Computed values

| compound | symmetry | case | method | remark | result |
|---|---|---|---|---|---|
| Ru₃Pd₃Al₅Sn | Cmm2 | (001) plane strained biaxially by -1% | MACE-MPA-0 (machine-learned potential) | - | energy relative to the unstrained cell 2.478 meV/atom; mean in-plane stress, positive in tension -2.708 GPa |
| Pd₅AuBi₄ | Immm | applied [010]–[001] shear of +2.25% | PET-OMAD-S (machine-learned potential) | - | energy relative to the unstrained cell 0.475 meV/atom; shear stress 0.380 GPa |
| wurtzite InAs | P63mc | +1% uniaxial strain along [0001] | GFN1-xTB (tight binding) | - | energy relative to the unstrained cell 0.581 meV/atom; uniaxial stress, positive in tension 0.676 GPa |
| Ga₂NSb | P3m1 | applied [11̄00]–[0001] shear of +4.5% | PBEsol | doubtful | energy relative to the unstrained cell 0.939 meV/atom |
| ZnGa₂O₄ spinel | - | -0.8% uniaxial strain parallel to [001] | vdW-DF3-opt1 | - | energy relative to the unstrained cell 0.375 meV/atom; uniaxial stress, positive in tension -1.114 GPa |
| TlSe-type InGaTe2 | I4/mcm | +3% uniaxial strain along [100] | PBEsol | - | energy relative to the unstrained cell 2.677 meV/atom; uniaxial stress, positive in tension 1.014 GPa |
| Na₂H₁₁PO₈ | Pmn2₁ | uniaxial strain ∥ [100]: +3%, transverse dimensions constant | PET-OMat-S+D3(BJ) (machine-learned potential) | - | energy relative to the unstrained cell 1.506 meV/atom; uniaxial stress, positive in tension 1.579 GPa |
| In5PAs4 | Imm2 | +1.5% biaxial strain in the (100) plane | PBEsol | - | energy relative to the unstrained cell 3.844 meV/atom; mean in-plane stress, positive in tension 1.661 GPa |
| ordered Sn₀.₅Ge₀.₅O₂ | Cmmm | (100) plane strained biaxially by -2.4% | CHGNet 0.3.0+D3(BJ) (machine-learned potential) | - | energy relative to the unstrained cell 17.87 meV/atom; mean in-plane stress, positive in tension -11.29 GPa |
| Au₃Cu₂ | P3̄m1 | +2.4% uniaxial strain parallel to [112̄0] | BEEF-vdW | doubtful | energy relative to the unstrained cell 0.207 meV/atom |
| GaBP₂ | P3m1 | (112̄0) plane strained biaxially by +1.6%, remaining dimensions unchanged | LDA | - | energy relative to the unstrained cell 7.234 meV/atom; mean in-plane stress, positive in tension 4.677 GPa |
| BaCu4As2 | R-3m | +1.6% biaxial strain in the (0001) plane, other dimensions held | PET-OMat-S (machine-learned potential) | - | energy relative to the unstrained cell 5.395 meV/atom; mean in-plane stress, positive in tension 2.878 GPa |
| Ge4SeTe3 | Pmc21 | -1.5% biaxial strain in the (001) plane | rev-vdW-DF2 | - | energy relative to the unstrained cell 5.081 meV/atom; mean in-plane stress, positive in tension -2.102 GPa |
| Fe₇Pt | Cmmm | (010) plane strained biaxially by +2%, remaining dimensions unchanged | MEAM (force field) | doubtful: it relaxed to a cell whose proportions differ from the given one's by over 8% | energy relative to the unstrained cell 11.46 meV/atom; mean in-plane stress, positive in tension 7.079 GPa |
| Sc₅Pt₄Sn | P4/mmm | uniaxial strain ∥ [100]: +2.4%, transverse dimensions constant | MACE-MPA-0 (machine-learned potential) | - | energy relative to the unstrained cell 4.172 meV/atom; uniaxial stress, positive in tension 2.948 GPa |
| ordered Sn₀.₁Ge₀.₃Si₀.₆ | Imm2 | applied [001]–[010] shear of +1.5% | optPBE-vdW | - | energy relative to the unstrained cell 0.956 meV/atom; shear stress 0.890 GPa |
| 6H-ZnS | - | (101̄0) plane strained biaxially by -2% | vdW-DF | - | energy relative to the unstrained cell 5.724 meV/atom; mean in-plane stress, positive in tension -2.221 GPa |
| B1 YN | - | applied [001]–[110] shear of +3.38% | PBEsol | - | energy relative to the unstrained cell 6.447 meV/atom; shear stress 4.253 GPa |
| Pb₄H₆Cl₁₀Si₄ | P1̄ | -2.4% uniaxial strain parallel to [100] | r2SCAN+D3(BJ) | - | energy relative to the unstrained cell 0.736 meV/atom; uniaxial stress, positive in tension -0.386 GPa |
| In2Sn7 | P-31m | +1% biaxial strain in the (0001) plane, other dimensions held | r2SCAN | doubtful | energy relative to the unstrained cell 2.284 meV/atom |
| L12-ordered CoPt₃ | - | +1.5% uniaxial strain parallel to [110] | MEAM (force field) | - | energy relative to the unstrained cell 1.936 meV/atom; uniaxial stress, positive in tension 2.785 GPa |
| AgCuHgSnTe₄ | I4̄ | -1.5% uniaxial strain parallel to [100] | SevenNet-0 (machine-learned potential) | - | energy relative to the unstrained cell 0.384 meV/atom; uniaxial stress, positive in tension -0.243 GPa |
| VMo₈ | I4/mmm | (001) plane strained biaxially by +2.4% | r2SCAN | doubtful | energy relative to the unstrained cell 27.74 meV/atom |
| AlBPSb | Pm | -1% biaxial strain in the (001) plane | r2SCAN | - | energy relative to the unstrained cell 2.417 meV/atom; mean in-plane stress, positive in tension -1.831 GPa |